{"formula": "Ta2MnB2", "sg": "P4/mbm", "xc": "DFT-r2SCAN", "volume [Å³ per atom]": 11.2}